Computed values

Within SCAN, CaBi2O6 in P-31m, trigonal is found to have a hole mass (harmonic mean over directions) of 3.578 m_e.

Within r2SCAN+rVV10, Ti2IrRhCo2Al2 in P-4m2, tetragonal is found to have a density of states within about 0.4 eV of the Fermi level of 0.305 states/eV per atom, a spin polarisation near the Fermi level of 95.77 % and a largest spin moment on one atom of 1.284 μB.

Within r2SCAN+SOC, In_Pd (site 2 of 3) in La2Pd4Al3Si in P-4m2, tetragonal (substituted fraction x = 1/16) is found to have a density of states within about 0.4 eV of the Fermi level of 0.570 states/eV per atom.

The (110) surface of K2Pd2CoS4 in Fmmm (7.9 Å film) was studied in DFT (LDA), where its work function equals 4.36 eV.

Within PBEsol+DMFT, the (010) facet of Ta3Mo in P2_1/m, monoclinic (slab thickness = 9.2 Å) is found to have a largest lasting moment of a d shell in the paramagnet of 0.101 μB, a largest instantaneous moment of a d shell of 1.758 μB and a mass enhancement of the quasiparticles of 1.022.

Within PBEsol+D3(BJ), the (11-20) facet of AuSn2Sb in R3m, rhombohedral (slab thickness = 6.2 Å) (remark: doubtful: it includes the strain energy of another functional's geometry) is found to have a surface energy of 0.92 J/m².

The (11-20) facet of Nb4B2SnAs in P-6m2, hexagonal (slab thickness = 8.3 Å) was studied in hybrid DFT (HSE06), where its computed band gap equals 0.00 eV.

A (001) film of Y2O3 (about 13 Å thick, with Sc for the outermost Y) was studied in HISS, where its ionization potential equals 6.78 eV.